Simulation summary

Crystal	Symmetry	System	Method	Remark	Result
m-HfO2	-	Pb replacing Hf, charge +1, spin 1/2, about C1 symmetry, nucleus: O with 3 Hf at 2.04 to 2.16 Å, 2.66 Å from the atom with the most spin	DD-PBE0 on HSE06 geometries	-	¹⁷O A_iso -10.6 MHz; ¹⁷O anisotropic hfi parameter (A∥ − a)/2 -12.6 MHz; ∫(ρ↑ − ρ↓) dV over the atom's Voronoi cell 0.074 electrons
monoclinic ZrO2	-	Ta replacing Zr adjacent to La replacing Zr, charge +1, spin 1/2, about C1 symmetry, nucleus: O with 1 O at 2.09 Å, 1 Ta at 2.12 Å and 3 Zr at 2.22 to 2.71 Å, with the most spin	HSE06 hybrid DFT	a lower, rearranged state exists	¹⁷O A_iso -67.4 MHz; ¹⁷O anisotropic hfi parameter (A∥ − a)/2 -91.3 MHz; ¹⁷O quadrupole coupling constant -8.42 MHz; asymmetry parameter of the electric-field-gradient (EFG) tensor 0.16; ∫(ρ↑ − ρ↓) dV over the atom's Voronoi cell 0.564 electrons; net s-electron spin within the atom's projector augmented-wave sphere 0.012 electrons
rutile TiO2	P42/mnm	Pt on Ti's site, charge +2, spin 1, about C1 symmetry, nucleus: O with 3 Ti at 1.91 to 2.00 Å, 2.77 Å from the atom with the most spin, mean of 2 alike	DD-PBE0 on HSE06 geometries	-	¹⁷O A_iso -0.95 MHz; ¹⁷O anisotropic hfi parameter (A∥ − a)/2 -1.54 MHz; ∫(ρ↑ − ρ↓) dV over the atom's Voronoi cell 0.017 electrons
HfZrO4	Pc	La on Hf's site next to Ti on Hf's site, polar orthorhombic phase, Hf and Zr in alternate (001) planes, charge 0, spin 1/2, about C1 symmetry, nucleus: O with 2 Hf at 2.05 to 2.13 Å and 1 Zr at 2.18 Å, 2.68 Å from the atom with the most spin	r²SCAN on HSE06 geometries	a lower, rearranged state exists; in a test radical the isotropic part was over 25% off the all-electron value	¹⁷O A_iso -9.56 MHz; ¹⁷O anisotropic hfi parameter (A∥ − a)/2 -8.75 MHz
hafnon (HfSiO4)	-	Si-site vacancy, charge +2, spin 2, about Cs symmetry, nucleus: O with 1 Si at 1.65 Å and 2 Hf at 2.15 to 2.25 Å, 2.59 Å from the atom with the most spin	r²SCAN on HSE06 geometries	a lower, rearranged state exists; the state is in doubt; in a test radical the isotropic part was over 25% off the all-electron value	¹⁷O A_iso -8.83 MHz; ¹⁷O anisotropic hfi parameter (A∥ − a)/2 5.27 MHz
corundum (Al2O3)	-	Y replacing Al adjacent to Cl replacing O, charge 0, spin 1/2, about C1 symmetry, nucleus: O with 3 Al at 1.80 to 1.91 Å and 1 Y at 2.16 Å, 2.16 Å from the atom with the most spin	DD-PBE0 on HSE06 geometries	this charge is never the stable one	¹⁷O A_iso -2.49 MHz; ¹⁷O anisotropic hfi parameter (A∥ − a)/2 -4.58 MHz; ∫(ρ↑ − ρ↓) dV over the atom's Voronoi cell 0.056 electrons
α-quartz SiO2	P3221	Zr replacing Si adjacent to S replacing O, charge -1, spin 1/2, about C1 symmetry, nucleus: O with 1 Si at 1.58 Å and 1 Zr at 1.99 Å, 1.99 Å from the atom with the most spin	DD-PBE0 on HSE06 geometries	-	¹⁷O A_iso 2.39 MHz; ¹⁷O anisotropic hfi parameter (A∥ − a)/2 -3.51 MHz; ¹⁷O quadrupole coupling constant -2.54 MHz; ∫(ρ↑ − ρ↓) dV over the atom's Voronoi cell 0.047 electrons
tetragonal SrTiO3	I4/mcm	Ag on Ti's site, charge 0, spin 1/2, about C1 symmetry, nucleus: O with 1 Ag at 1.97 Å, 1 Ti at 2.02 Å and 3 Sr at 2.59 to 2.83 Å, 1.97 Å from the atom with the most spin	HSE06 hybrid DFT	this charge is never the stable one; some of the distortion may be the host's own	¹⁷O A_iso -13.8 MHz; ¹⁷O anisotropic hfi parameter (A∥ − a)/2 -7.18 MHz; ¹⁷O quadrupole coupling constant -9.68 MHz; asymmetry parameter of the electric-field-gradient (EFG) tensor 0.01; ∫(ρ↑ − ρ↓) dV over the atom's Voronoi cell 0.038 electrons; net s-electron spin within the atom's projector augmented-wave sphere 0.002 electrons
wurtzite ZnO	P63mc	O-site vacancy adjacent to S replacing O, charge +1, spin 1/2, about Cs symmetry, nucleus: O with 4 Zn at 1.93 to 2.00 Å, 3.71 Å from the atom with the most spin, mean of 2 alike	PBEsol on HSE06 geometries	this charge is never the stable one	¹⁷O A_iso -11.0 MHz; ¹⁷O anisotropic hfi parameter (A∥ − a)/2 -3.21 MHz; ¹⁷O quadrupole coupling constant -0.87 MHz; ∫(ρ↑ − ρ↓) dV over the atom's Voronoi cell 0.022 electrons
β-Ga2O3	C2/m	Fe on Ga's site next to Sn on Ga's site, charge +1, spin 5/2, on the Ga site with 6 O at a mean 2.00 Å and the Ga site with 6 O at a mean 2.00 Å, about C1 symmetry, nucleus: O with 3 Ga at 1.87 to 2.08 Å and 1 Fe at 2.12 Å, 2.12 Å from the atom with the most spin	DD-PBE0 on HSE06 geometries	-	¹⁷O A_iso -9.44 MHz; ¹⁷O anisotropic hfi parameter (A∥ − a)/2 -2.62 MHz; ¹⁷O quadrupole coupling constant -2.48 MHz; ∫(ρ↑ − ρ↓) dV over the atom's Voronoi cell 0.072 electrons
cubic Y2O3	Ia-3	O self-interstitial adjacent to an O self-interstitial, charge +1, spin 1/2, about C1 symmetry, nucleus: O with 1 O at 1.46 Å and 3 Y at 2.22 to 2.37 Å, part of the defect, 3.72 Å from the atom with the most spin	r²SCAN on HSE06 geometries	in a test radical the isotropic part was over 25% off the all-electron value	¹⁷O A_iso 0.01 MHz; ¹⁷O anisotropic hfi parameter (A∥ − a)/2 -0.58 MHz
hexagonal BN	-	Si replacing B adjacent to O replacing N, at the measured lattice, charge +1, spin 1/2, about Cs symmetry, nucleus: O with 2 B at 1.47 Å and 1 Si at 1.75 Å, part of the defect, 1.75 Å from the atom with the most spin	PBEsol on HSE06 geometries	-	¹⁷O A_iso -74.0 MHz; ¹⁷O anisotropic hfi parameter (A∥ − a)/2 -9.66 MHz; ¹⁷O quadrupole coupling constant 4.66 MHz; ∫(ρ↑ − ρ↓) dV over the atom's Voronoi cell 0.072 electrons
MgO	Fm-3m	Li on Mg's site next to N on O's site, charge -1, spin 1/2, about C4v symmetry, nucleus: O with 6 Mg at 2.09 to 2.15 Å, 2.97 Å from the atom with the most spin, mean of 4 alike	DD-PBE0 on HSE06 geometries	-	¹⁷O A_iso -4.99 MHz; ¹⁷O anisotropic hfi parameter (A∥ − a)/2 -2.77 MHz; ¹⁷O quadrupole coupling constant -0.10 MHz; ∫(ρ↑ − ρ↓) dV over the atom's Voronoi cell 0.014 electrons
tetragonal ZrSiO4	I41/amd	H interstitial adjacent to La replacing Zr, charge +2, spin 1, about C1 symmetry, nucleus: O with 1 Si at 1.64 Å and 2 Zr at 2.15 to 2.79 Å, with the most spin	DD-PBE0 on HSE06 geometries	the defect's images may have set the spin's place	¹⁷O A_iso -19.8 MHz; ¹⁷O anisotropic hfi parameter (A∥ − a)/2 -52.3 MHz; ¹⁷O quadrupole coupling constant -11.7 MHz; ∫(ρ↑ − ρ↓) dV over the atom's Voronoi cell 0.651 electrons
monoclinic InGaZnO4	P2/m	Li replacing Zn adjacent to Li replacing Zn, Ga and Zn ordered in rows, charge -1, spin 1/2, about Cs symmetry, nucleus: O with 1 Li at 1.95 Å and 3 In at 2.12 to 2.14 Å, 2.87 Å from the atom with the most spin, mean of 2 alike	HSE06 hybrid DFT	-	¹⁷O A_iso -4.52 MHz; ¹⁷O anisotropic hfi parameter (A∥ − a)/2 -4.02 MHz; ¹⁷O quadrupole coupling constant 2.83 MHz; asymmetry parameter of the electric-field-gradient (EFG) tensor 0.12; ∫(ρ↑ − ρ↓) dV over the atom's Voronoi cell 0.021 electrons; net s-electron spin within the atom's projector augmented-wave sphere 0.001 electrons